{"formula": "MnGa4 (100) surface", "sg": "Im-3m, no. 229", "xc": "r2SCAN", "surface energy [J/m²]": 1.5}